Computed values

formula  space group  system  method  mean density of states in a window of roughly ±0.4 eV centred on E_F [states/eV per atom]
LaRh4Sn6  I-42m  In substituting for Sn (site 1 of 2), 1 in 18  DFT-r2SCAN  0.371